Simulation summary

We ran r²SCAN on triclinic disilver dimolybdate and found that its crystal density is 5.79 g/cm^3, its E_hull (compound itself excluded from the hull) is -4 meV atom⁻¹ and its cohesive energy of the solid is 4.95 eV per atom.

When yttrium copper antimonide (Y3Cu3Sb4) (I-43d) is calculated with r2SCAN+rVV10, the crystal density is 7.23 g/cm^3, the E_hull (compound itself excluded from the hull) is 3 meV atom⁻¹ and the cohesive energy of the solid is 4.49 eV per atom.

When the (111) surface of PtGaSn (F-43m) is calculated with r²SCAN, the r2SCAN molecular adsorption energy of H2O is -0.45 eV.

When Ba3In2P4O16 (P21/c) is calculated with HSE, the theoretical E_g^dir is 5.86 eV, the theoretical SOC-corrected band gap is 5.86 eV, the crystal density is 4.68 g/cm^3 and the E_hull (compound itself excluded from the hull) is -19 meV atom⁻¹.

We ran r2SCAN0 on ZrSr16Si7O32 (P1) (spin polarisation off) and found that its E_form is -3.31 eV per atom.

When AlCu2BO4 (I-4) is calculated with r²SCAN, the crystal density is 5.05 g/cm^3, the E_hull (compound itself excluded from the hull) is 196 meV atom⁻¹ and the cohesive energy of the solid is 5.46 eV per atom.

When cesium mercury gallium selenide (CsHg4Ga5Se12) (P1) is calculated with r2SCAN+rVV10, the volume is 26.9 Å³ per atom.

When B in an interstitial position (B_i) in cobalt silicide (CoSi4) (I4/mmm) is calculated with GGA-PBEsol, the B binding energy (one added atom) is -1.88 eV, the change in cell volume induced by one extra boron atom is 7.9 Å3 and the net spin moment change of the simulation cell after inserting one boron atom is 0.00 μ_B.

When CsKSn2O3 (R-3m) is calculated with HSE06+D3, the theoretical E_g^dir is 1.65 eV, the theoretical SOC-corrected band gap is 1.56 eV, the crystal density is 4.75 g/cm^3 and the E_hull (compound itself excluded from the hull) is 22 meV atom⁻¹.

We ran r²SCAN on Na2AgIn2 intermetallic (R-3m) and found that its E_form is -0.14 eV per atom.

When BaRuB (P4/nmm) is calculated with r²SCAN (remark: the magnetic order is undecided), the maximum local magnetic moment is 0.10 μ_B and the net magnetization is 0.11 T.

When Mg6Ni intermetallic (Cmcm) is calculated with r²SCAN, the volume is 19.8 Å³ per atom.